Simulation summary

With PBE0, we obtain for Sc2TaNbO8 (#82) (-3% biaxial (001) strain at constant perpendicular cell length) a theoretical band-gap energy of 5.84 eV.